First-principles data

Task: estimate the r2SCAN meta-GGA result for tetragonal YAu8Al4 in #139.
Answer: volume 18 Å³/atom

Q: What does r2SCAN meta-GGA give for Mg2Ni3P in R-3m?
A: The unscreened plasma energy of free electrons is 4.97 eV, the least unscreened plasma energy over polarisations is 3.63 eV, the lowest plasmon is 18.46 eV, the plasmonic quality −ε1/ε2 at 633 nm is 0.39, the sunlight absorbed by an opaque piece is 39 % and the daylight through a 10 nm film is 30 %.

Task: estimate the r2SCAN + SOC result for triclinic Ca(HSeO3)2·H2O in #2.
Answer: valence spin splitting 0.00 meV, valence spin splitting coefficient α 0.00 eV Å, conduction spin splitting 0.00 meV and conduction spin splitting coefficient α 0.00 eV Å

Q: What does r2SCAN meta-GGA give for trigonal Ca3Ni2Zn2P4 in #164?
A: The net magnetic moment is 0.1 μB/atom.

Task: estimate the r2SCAN meta-GGA result for monoclinic Pb2ScUS6 in #14.
Answer: mean Bader charge (Pb) 1.16 e, mean Bader charge (Sc) 1.89 e, mean Bader charge (U) 2.19 e and mean Bader charge (S) -1.07 e

Task: estimate the r2SCAN+rVV10 result for the 119Sn Mössbauer spectrum of chalcopyrite CdSnP2 in I-42d.
Answer: isomer shift against CaSnO3 or SnO2 (Sn) 1.61 mm/s, quadrupole splitting (Sn) 0.02 mm/s, field gradient Vzz (Sn) -0.22 ×10²¹ V/m² and field gradient's asymmetry (Sn) 0.00

Q: What does r2SCAN meta-GGA give for tetragonal Ca2Rh5GeSi2 in #127?
A: The electrons per atom (filled shells, Rh 4d) is 8.6, the band centre from the Fermi level (filled shells, Rh 4d) is -2.74 eV, the electrons per atom (filled shells, Ge 4s) is 1.5, the band centre from the Fermi level (filled shells, Ge 4s) is -9.15 eV, the electrons per atom (filled shells, Ge 4p) is 2.9 and the band centre from the Fermi level (filled shells, Ge 4p) is -3.53 eV.

Q: What does r2SCAN+rVV10 give for monoclinic Ba2GeBiAs in #11?
A: The field gradient Vzz (Ge) is -9.36 ×10²¹ V/m², the field gradient's asymmetry (Ge) is 0.72, the quadrupole coupling size (Ge) is 44.4 MHz, the highest NQR line (Ge) is 7.08 MHz, the field gradient Vzz (Bi) is -62.3 ×10²¹ V/m² and the field gradient's asymmetry (Bi) is 1.

Task: estimate the r2SCAN meta-GGA result for orthorhombic Co2AgZn3 in #65.
Answer: resistivity times mean free path along worst axis 14.2 ×10⁻¹⁶ Ω m² and spin polarisation of current 92 %

Q: What does r2SCAN meta-GGA give for orthorhombic RbNb4Cl11 in #51?
A: The formation energy is -1.7 eV/atom.

Q: What does r2SCAN meta-GGA give for tetragonal La2ScPt4Si3 in #115?
A: The mean interband ε2 from 800 to 2500 nm is 32.

Task: estimate the r2SCAN+rVV10 result for orthorhombic Ba2CdBiSb in #36.
Answer: hole mass (along a) 0.16 m_e, hole mass (along b) 0.63 m_e and hole mass (along c) 0.89 m_e